Simulation summary

second transition state in the aqueous cleavage of the Si-N bond of Si(OH)2-NH in the ring Si(OH)2NH(SiH2NH)3 (a cluster model of silicon nitride) by acid hydrolysis with H3O⁺, 3 further explicit waters, etchant at 1 mol/L, associative path; at this point: H transfer by B3LYP-D4/C-PCM => silicon–nitrogen separation along the bond to the leaving group 1.992 Å, magnitude of the imaginary frequency ν‡ 471 1/cm
α-cristobalite SiO2(101) with 4.9 single silanols per nm², N atom (in C2H6NSi; bonded to 2 C and Si; accepting an H bond from O) of the adsorbed product of the step O-SiH(NMe2)2* → O-SiH(NMeCH2)* + HNMe2 (earlier: SiH(NMe2)3 binds at O-H and loses NMe2 as HNMe2), coverage 0.61 per nm² by r2SCAN ΔSCF on r2SCAN+rVV10 geometries (remark: not checked against measurements; the product may have lower forms) => N 1s core-level shift relative to N bonded to 2 C and Si in gas-phase SiH(NMe2)3 0.67 eV, initial-state component of the N 1s chemical shift with respect to N with one Si and 2 C neighbours in tris(dimethylamino)silane vapour 1.41 eV, final-state (screening) part of the N 1s shift (relative to N bonded to 2 C and Si in gaseous SiH(NMe2)3) -0.74 eV
borophosphosilicate glass with three B and two P to 14 Si (modelled as Si28B6P4O75), reaction P=O + HF → P(F)-OH of one molecule with one P=O bond, at one 1.45 Å bond picked for a low transition state, with the attacked P bonded to 4 O, and the double bond's O to 1 P, at the transition state by r2SCAN+rVV10 (remark: the glass is a bond-switching model; other bonds change too; the highest of 2 saddles; a higher saddle may lie on the way) => net atomic charge on the attacked P (Bader) 3.77 e, Bader charge of the double-bond O -1.40 e, Bader charge on the F atom of the molecule -0.83 e, atoms-in-molecules (AIM) net charge of the transferred hydrogen 0.68 e
splitting of chemisorbed Ir(CH2CHCH2) into a iridium adatom and adsorbed CH2CHCH2 on Ir(211) by rev-vdW-DF2 => transition-state Ir–C bond length for the bond being broken 3.21 Å, imaginary frequency of the transition state (magnitude, rigid slab) 207 1/cm, net adsorbate charge at the transition state from Bader analysis -0.24 e, ZPE correction to the forward barrier -0.06 eV
single K atom on freestanding monolayer h-BN with a single B vacancy whose 3 rim atoms are exchanged for O by r2SCAN+rVV10 (remark: this method missed its lab check) => depth of the deepest binding site below the free-atom energy (positive if bound) 0.49 eV, energy at the top of the pass-through barrier, relative to the atom far from the sheet 5.77 eV, energy of the K atom at its global minimum site, bulk K as reference 0.43 eV, energy relative to bulk K at the transition state for passing through 6.69 eV, lowest-energy-site energy with respect to an adatom on the pristine monolayer -0.30 eV, energy of the penetration transition state referenced to the adatom on the pristine sheet 5.96 eV
gas-phase reaction Al(OAc)3 → Al(OAc)2 + OAc by ωB97M(2)//PBE0-D3(BJ) (remark: not checked against measurements) => bond dissociation enthalpy, ΔH_298 585.4 kJ/mol
pristine Si–Co–Si trilayer-terminated CoSi2(111), inhibitor layer of (dimethylamino)trimethylsilane (bound by SiMe3(NMe2) → SiC5H14N* + H*), 1.10 nm² supercell by optB88-vdW//r2SCAN+rVV10 (remark: r2SCAN+rVV10 missed its lab check on layers' densities and losses) => reaction energy per added molecule from 0 to 0.9 per nm² -0.94 eV, reaction energy per added molecule from 0.9 to 1.8 per nm² -0.86 eV, reaction energy per added molecule from 1.8 to 2.7 per nm² -0.66 eV, reaction energy per added molecule from 2.7 to 3.6 per nm² 0.76 eV
clean Ru(0001), reaction [C4H7O2]* + Ru(EtCp)2 → EtCp* + [C4H7O2]Ru(EtCp)* (Ru(EtCp)2 = bis(ethylcyclopentadienyl)ruthenium) at a full inhibitor layer of butanoic acid (bound by nPrCOOH → C4H7O2* + ½ H2; 6.3 per nm²), 1.57 nm² slab cell, gas phase at 10 Pa by transition-state theory on r2SCAN+rVV10 (remark: not checked against measurements; a structure isn't fully relaxed; a surface atom is drawn up, over an unknown barrier; from a constrained structure, not a true saddle; the final products' energy is unknown; with estimated vibrations) => log10 of the site-normalized net reaction rate in s⁻¹ at 150 °C, with competing channels neglected -129.0, log10 of the site-normalized net reaction rate in s⁻¹ at 250 °C, with competing channels neglected -104.7, log10 of the site-normalized net reaction rate in s⁻¹ at 350 °C, with competing channels neglected -88.1